Calculated properties

an O vacancy in amorphous InGaZnO4 (cooled at 270 K/ps), 168-atom sample no. 6 by HSE06 (relaxed in HSE06) + transition-state theory with r2SCAN prefactors (remark: a learned potential made the glass; not checked against measurements) → log₁₀(D / cm² s⁻¹) in charge state +2 at 100 °C -17.9, log₁₀(D / cm² s⁻¹) in charge state +2 at 200 °C -14.3, log₁₀(D / cm² s⁻¹) in charge state +2 at 300 °C -12.1, log₁₀(D / cm² s⁻¹) in charge state +2 at 400 °C -10.5